DFT results

Mg2Si2AsP3 in C2
functional: r2SCAN
lattice thermal conductivity κ_a at room temperature from r2SCAN BTE calculations: 19.07 W/(m·K)
κ_L along b at room temperature (r2SCAN, phonon BTE): 18.42 W/(m·K)
lattice thermal conductivity along the c axis at room temperature (BTE, r2SCAN): 21.05 W/(m·K)
phonon mean-free-path at a normalised accumulated thermal conductivity of 0.5 at room temperature (Peierls–Boltzmann equation, r²SCAN): 186.6 nm
average LTC at room temperature excluding isotope scattering, from r2SCAN Boltzmann transport calculations: 20.23 W/(m·K)
Γ_4ph/Γ_total of heat-carrying phonons at room temperature (r2SCAN, BTE): 6.4 %

Ga2O3 in C2/m, temperature: 300
functional: Boltzmann equation in PET-MAD, on a structure that the potential relaxed and DFT didn't
relative weight of the Wigner coherence term in κ_lat at room temperature (BTE with an ML interatomic potential): 1.89 %
fraction of the scattering of heat-carrying phonons arising from four-phonon (4ph) processes at room temperature in a Boltzmann transport calculation with a machine learning interatomic potential (MLIP): 5.3 %
cutoff MFP giving half of the total lattice thermal conductivity at room temperature by the BTE with a machine-learned force field: 51.8 nm
κ_ph(300 K) along a from Boltzmann transport with a machine-learned force field: 11.12 W/(m·K)
κ_L along b at room temperature (BTE, MLIP): 20.61 W/(m·K)
c-axis phonon thermal conductivity κ_ph at room temperature (Boltzmann transport equation, MLFF): 15.56 W/(m·K)
measured: Ga2O3 (β, C2/m): thermal conductivity = 21 W/(m K)